amorphous SiO2 with 4.1 OH/nm², reaction O-[C3H9Si]* + AlH3(NMe3) → O-AlH2(NMe3)* + [C3H9Si]H (AlH3(NMe3) = trihydrido(trimethylamine)aluminium) at a full inhibitor layer of (dimethylamino)trimethylsilane (bound by SiMe3(NMe2) + H* → SiC3H9* + C2H7N; 2.8 per nm²), 1.45 nm² supercell, gas pressure 10 Pa | transition-state theory on HSE06-D3(BJ)//r2SCAN+rVV10 (remark: not checked against measurements; one patch of a glass that a learned potential made; the slab has a lower form; with estimated vibrations) | log10(net TOF / s⁻¹) at 150 °C, without competing reactions -8.6 | log10(net TOF / s⁻¹) at 250 °C, without competing reactions -7.1 | log10(net TOF / s⁻¹) at 350 °C, without competing reactions -6.1
TiN(111) covered by a complete O layer continuing the N sublattice, with H on one third of the O atoms, reaction O-H* + WCl5 → O-WCl4* + HCl, 0.93 nm² supercell, gas pressure 10 Pa | transition-state theory on r2SCAN+rVV10 (remark: this method missed its lab check on sticking probabilities; a lower path may exist; crowded by its periodic images; includes a surface proton's move; other bonds change too; the adsorbed molecule is an ion) | log10(net TOF / s⁻¹) at 150 °C, without competing reactions 0.8 | log10(net TOF / s⁻¹) at 250 °C, without competing reactions 3.1 | log10(net TOF / s⁻¹) at 350 °C, without competing reactions 3.1 | log10(net TOF / s⁻¹) at 450 °C, without competing reactions 2.6
amorphous HfO2 with 6.7 OH/nm², reaction [C6H5N]H* + ZnEt2 → [C6H5N]ZnEt* + C2H6 (ZnEt2 = diethylzinc) at a full inhibitor layer of aniline (bound by aniline + OH* → C6H6N* + H2O; 4.2 per nm²), 1.19 nm² supercell, gas pressure 10 Pa | transition-state theory on ωB97M-V//r2SCAN+rVV10 (remark: not checked against measurements; one patch of a glass that a learned potential made; with estimated vibrations) | log10(net TOF / s⁻¹) at 150 °C, without competing reactions -16.4 | log10(net TOF / s⁻¹) at 250 °C, without competing reactions -13.6 | log10(net TOF / s⁻¹) at 350 °C, without competing reactions -11.7
W(110) (clean surface), reaction Mo(cht)(CO)3 → Mo(cht)(CO)3* (between the inhibitors; Mo(cht)(CO)3 = tricarbonyl(cycloheptatriene)molybdenum) at a full inhibitor layer of 3-hexyne (bound by hexyne → C6H9* + ½ H2; 3.4 per nm²), less one molecule per cell,, 1.48 nm² supercell, gas pressure 10 Pa | transition-state theory on r2SCAN+rVV10 (remark: not checked against measurements; from a constrained structure, not a true saddle; the top may be a constrained point on the way into the layer; with estimated vibrations) | log10(net TOF / s⁻¹) at 150 °C, without competing reactions 2.7 | log10(net TOF / s⁻¹) at 250 °C, without competing reactions 1.4 | log10(net TOF / s⁻¹) at 350 °C, without competing reactions 0.5
bare Ru(0001), reaction Hf(NMe2)4 → C8H23HfN4* + H* (by C-H scission; Hf(NMe2)4 = tetrakis(dimethylamido)hafnium) at a full inhibitor layer of butyl(dimethylamino)dimethylsilane (bound by SiMe2(nBu)(NMe2) → SiC8H20N* + ½ H2; 1.9 per nm²), less one molecule per cell,, 1.57 nm² cell, gas at 10 Pa | transition-state theory on rev-vdW-DF2//r2SCAN+rVV10 (remark: not checked against measurements; a higher saddle may lie on the way; an unconfirmed saddle; no path to this product was searched; the inhibitors move aside, over an unknown barrier; with estimated vibrations) | log10(net TOF / s⁻¹) at 150 °C, without competing reactions 4.1 | log10(net TOF / s⁻¹) at 250 °C, without competing reactions 4.1 | log10(net TOF / s⁻¹) at 350 °C, without competing reactions 4.0
Cu(111) (clean surface), reaction Ru(EtCp)(dmpd) → C14H19Ru* + H* (by C-H scission; Ru(EtCp)(dmpd) = (2,4-dimethylpentadienyl)(ethylcyclopentadienyl)ruthenium) at a full inhibitor layer of 3-hexyne (bound by hexyne → C6H9* + ½ H2; 2.7 per nm²), 1.48 nm² supercell, gas pressure 10 Pa | transition-state theory on optB88-vdW//r2SCAN+rVV10 (remark: not checked against measurements; a product has no bond to the surface, and might desorb; an unconfirmed saddle; assumes that the H is carried off; the inhibitors move aside, over an unknown barrier; with estimated vibrations) | log10(net TOF / s⁻¹) at 150 °C, without competing reactions -12.6 | log10(net TOF / s⁻¹) at 250 °C, without competing reactions -10.4 | log10(net TOF / s⁻¹) at 350 °C, without competing reactions -8.8